First-principles data

With SCAN+rVV10, we obtain for BiSb3Se6 in No. 8 a theoretical energy band gap of 0.27 eV.